First-principles data

With r2SCAN-D4//ωB97X-D3(BJ), we obtain for the gas-phase ligand exchange Hf(N(CH3)2)4 + AlI3 → Hf(N(CH3)2)3I + Al(N(CH3)2)I2 (remark: not checked against measurements) an enthalpy of reaction at 298 K of -70.1 kJ/mol.

Calculations on the reaction Sc(Me-amd)Cp2* → Sc(CH3NC(CH3)NCH2)Cp2* + H* on Al/Sc-terminated Al3Sc(111) precovered with 10.3 Sc per nm² (2.03 nm² cell, Me-amd: N,N'-dimethylacetamidinate) with rev-vdW-DF2 (remark: this method missed its lab check on clean surfaces' barriers; the clean surface was searched harder than the layer; it binds differently on the clean surface; further bonds break past the saddle) yield a change in transition-state energy from the clean surface, with both energies relative to the gas of -4.02 eV.

Calculations on gaseous BCl2(NC4H8) (name: dichloro(pyrrolidino)borane) with r2SCAN-D4//ωB97X-D3(BJ) (remark: not checked against measurements; the ion is at best metastable) yield a vertical detachment energy of the anion of 0.85 eV.

Calculations on the reaction O-H* + Al(OMe)3 → O-Al(OMe)2* + MeOH (first ligand exchange) on low-cristobalite SiO₂(101) carrying 4.9 single (Q³) SiOH groups per 100 Å² (calculated in a cell of 1.63 square nanometers) with transition-state theory on HSE06-D3(BJ)//r2SCAN+rVV10 (remark: r2SCAN+rVV10 missed its lab check on barriers; the products lie above the transition state) yield a log10 surface reaction rate constant (s⁻¹, from the adsorbed state, 100 °C) of 9.4, a log10 surface reaction rate constant (s⁻¹, from the adsorbed state, 200 °C) of 9.8, a log10 surface reaction rate constant (s⁻¹, from the adsorbed state, 300 °C) of 10.0 and a log10 surface reaction rate constant (s⁻¹, from the adsorbed state, 400 °C) of 10.2.

Calculations on the V_Al–C complex in Ti₂AlN in P6₃/mmc (3 Ti and 2 Al around the carbon atom) with DFT (r2SCAN) yield a nearest C–Ti separation of 2.12 Å, a nearest C–Al separation of 2.12 Å and a distance from C to the nearest ideal Al lattice site (vacant) of 1.43 Å.

Calculations on a 1,3-cyclohexadiene overlayer on rhodium(100) (1.82 nm² cell, chd: 1,3-cyclohexadiene) with r2SCAN+rVV10//rev-vdW-DF2 (remark: not checked against measurements; a forced packing, past saturation) yield an adsorption energy per adsorbate averaged over the adlayer, 3.3 per square nanometre, negative if bound of -2.00 eV.

With HSE06 on r2SCAN geometries, we obtain for Zn substituting for Ga at the Ga-core Lomer edge dislocation in GaP in F-43m (Burgers vector 1/2⟨110⟩, line along ⟨110⟩, glide plane (001), core structure: 5/7 ring, one defect per 15.4 Å of line) (remark: not checked against measurements; includes the potential of a charged line, which depends on the cell; the crystal between the cell's cores is strongly sheared) a Fermi level above the bulk VBM at which the defect at the core changes between charge states +1 and -1 of 0.77 eV.

With transition-state theory with Eckart tunneling on PBE0-D3(BJ)//ωB97X-D3(BJ), we obtain for the gas-phase oxidative addition RhCl(CO) + HBr → RhHBrCl(CO) (remark: the same calculation in ωB97M-V missed its lab check on rates; needs a change of spin, so may be far slower; may be far slower at low pressure; a path in another spin may be far faster) a log10 of the high-pressure-limit rate constant (cm³ molecule⁻¹ s⁻¹) for the triplet pathway at 100 °C of -12.5, a log10 of the high-pressure-limit rate constant (cm³ molecule⁻¹ s⁻¹) for the triplet pathway at 200 °C of -12.3, a log10 of the high-pressure-limit rate constant (cm³ molecule⁻¹ s⁻¹) for the triplet pathway at 300 °C of -12.1 and a log10 of the high-pressure-limit rate constant (cm³ molecule⁻¹ s⁻¹) for the triplet pathway at 400 °C of -12.0.

Calculations on the reaction Si-H* + Ni(acac)2 → Si-Ni(acac)* + Hacac (ligand exchange on a hydrogen-ended surface) on silicon (100)-(2×1) surface, dimer dangling bonds each saturated by one H (cell cross-section 1.18 nm² parallel to the surface) with transition-state theory on r2SCAN+rVV10 (remark: not checked against measurements; a structure isn't fully relaxed; crowded by its periodic images; the products lie above the transition state) yield a log10 k_ads→TS (k in s⁻¹) at 100 °C of -1.8, a log10 k_ads→TS (k in s⁻¹) at 200 °C of 1.3, a log10 k_ads→TS (k in s⁻¹) at 300 °C of 3.3 and a log10 k_ads→TS (k in s⁻¹) at 400 °C of 4.7.

Calculations on interstitial H in amorphous In-Sn-Zn oxide (In:Sn:Zn = 4:1:1) (mean over samples) with DD-PBE0 (remark: a learned potential made the glass; the activation energy is too high, to judge by measurements on In-Ga-Zn oxides) yield a minimax barrier for long-range diffusion starting at the lowest-energy site, charge state +1 of 1.35 eV.

With binary-encounter-Bethe (BEB) theory on G0W0 levels//ωB97X-D3(BJ), we obtain for gaseous Hf(NCO)2 (name: bis(isocyanato)hafnium) (remark: not checked against measurements) a total electron impact ionisation cross-section at 50 eV of 13.3 Å², a total electron impact ionisation cross-section at 70 eV of 14.2 Å², a total electron impact ionisation cross-section at 100 eV of 14.1 Å², a total electron impact ionisation cross-section at 200 eV of 11.5 Å², a total electron impact ionisation cross-section at 500 eV of 7.00 Å² and a total electron impact ionisation cross-section at 1000 eV of 4.30 Å².

With RPBE//rev-vdW-DF2, we obtain for MoF* on Mo₃Si(110) (Si-terminated) with 5.9 F per nm² pre-adsorbed (1.35 nm² of surface per periodic cell) (remark: the same calculation in rev-vdW-DF2 missed its lab check on clean surfaces; the layer rearranges into a higher form than its reference, and a lower one may exist) a ΔEf (vs. Mo(s), HF(g), H₂(g)) of 0.67 eV and a change in E_ads with respect to the pristine surface (positive = less strongly bound) of 1.08 eV.

With harmonic transition-state theory on rev-vdW-DF2, we obtain for the reaction CoCp2* → Co(cyclo[CCHCHCHCH])(Cp)* + H* on Co/Si-terminated CoSi(100) precovered with 3.8 I per nm² (1.56 nm² of surface per periodic cell) (remark: this method missed its lab check on clean surfaces' barriers; the search may have missed a lower arrangement of the layer; may be too fast, as any rise to the separated fragments isn't counted) a log₁₀ of the forward rate constant kf (s⁻¹) at 200 °C of 10.5, a log₁₀ of the forward rate constant kf (s⁻¹) at 300 °C of 10.9 and a log₁₀ of the forward rate constant kf (s⁻¹) at 400 °C of 11.2.

With DFT (r2SCAN), we obtain for gallium vacancy in the vicinity of the interface between a pseudomorphic Al₀.₂₅Ga₀.₇₅N layer and GaN(0001) (Al₀.₂₅Ga₀.₇₅N side, 4.2 Å from interface 1, adjacent GaN (0001) with Ga polarity, 4 N bonded site) (remark: one site in one model; the same calculation in HSE06 missed its lab check) a Fermi level position above the GaN VBM where the stable charge state changes between 0 and -1 of 0.94 eV, a Fermi level position above the GaN VBM where the stable charge state changes between -1 and -2 of 1.31 eV and a Fermi level position above the GaN VBM where the stable charge state changes between -2 and -3 of 1.69 eV.

With TASK, we obtain for Se at the site of a nitrogen dangling bond with three Ga neighbours, near the interface of Si₃N₄ grown on the polar faces of Al₀.₂₅Ga₀.₇₅N (Si₃N₄/Al₀.₂₅Ga₀.₇₅N interface 2, nitrogen-polar (000-1) orientation of the Al₀.₂₅Ga₀.₇₅N, 1.0 Å into the Al₀.₂₅Ga₀.₇₅N) (remark: one site in one model; the same calculation in HSE06 missed its lab check) a Fermi level position above the Al₀.₂₅Ga₀.₇₅N VBM where the stable charge state changes between +2 and +1 of 0.48 eV and a Fermi level position above the Al₀.₂₅Ga₀.₇₅N VBM where the stable charge state changes between +1 and 0 of 0.79 eV.

Calculations on gaseous BH(tBu)2 (name: bis(tert-butyl)borane) with ωB97X-D3(BJ) yield a charge on the B atom from Hirshfeld population analysis (HPA) of 0.15 e, a Hirshfeld atomic charge of the terminal H on the B centre of -0.07 e and a Hirshfeld charge on each tert-butyl ligand of -0.04 e.